DFT results

tetragonal ClGe2PZr2 (P4mm), neutral antisite Cl on the P sublattice (ClP), relative to the pure elements, supercell of 24 atoms; PBE; formation energy: -0.09 eV
CuInSe2 (P-4m2), neutral He interstitial, 32-atom cell, from the pure elements; LDA (remark: doubtful: it includes the strain energy of another functional's geometry); formation energy: 0.44 eV
cubic O3SrTi (Pm-3m), neutral O self-interstitial (O_i), relative to the pure elements, supercell of 40 atoms; PBEsol (remark: doubtful: it includes the strain energy of another functional's geometry); formation energy: 3.69 eV
CdZn4S4Se (Imm2), neutral Zn vacancy (site 2 of 4), 30-atom cell, from the pure elements; PBE; formation energy: 4.02 eV
orthorhombic MoS8Ta2W (Pmm2), neutral S vacancy (VS) (next to 1 Mo and 2 Ta), relative to the pure elements, supercell of 24 atoms; optB88-vdW; formation energy: 3.38 eV
rhombohedral BiSbSnTe4 (R3m), neutral Te vacancy (VTe) (next to 3 Bi), relative to the pure elements, supercell of 28 atoms; rev-vdW-DF2; formation energy: 1.59 eV
orthorhombic HfO3Sr (Pnma), neutral interstitial H (H_i), relative to the pure elements, supercell of 40 atoms; PBEsol; formation energy: 2.76 eV
rhombohedral BGaP2 (R3m), neutral Ga vacancy (VGa), relative to the pure elements, supercell of 28 atoms; r2SCAN (remark: doubtful: it includes the strain energy of another functional's geometry); formation energy: 2.01 eV